Q: What does GW (G0W0@r2SCAN) give for Sr2NH (strontium nitride hydride) [P-3m1, trigonal] (lattice fixed to that of Ba2NH)?
A: The calculated lowest direct bandgap is 2.655 eV.

Task: estimate the HSE06+D3 result for YHBrI [P6_3mc, hexagonal] (+2% strain along the [0001] axis, no transverse cell relaxation).
Answer: calculated lowest direct bandgap 4.289 eV, energy relative to the unstrained structure 0.342 meV per atom and axial stress under uniaxial loading (tensile positive) 0.290 GPa

Task: estimate the HSE12 result for Ca2LaTaO6 [C2/m].
Answer: calculated lowest direct bandgap 5.617 eV

Task: estimate the DD-RSH-CAM result for MgSnP2 [I-42d, tetragonal] (uniaxial strain ∥ [110]: +3.6%).
Answer: calculated lowest direct bandgap 1.968 eV